According to r²SCAN+rVV10, LaScSe$_{2}$ in P4/mmm has a density of states within about 0.2 eV of the Fermi energy of 0.709 states/eV per atom and a mean Fermi speed of 5.400 10⁵ m/s.